Simulation summary

We ran PET-OMat-S (machine-learned potential) on orthorhombic In7P5As2 (Imm2) (43% unlike-species pairs, Imm2 ordering) and found that its ΔE relative to the Imm2 ordered structure (29% unlike pairs) is 0.332 meV atom⁻¹.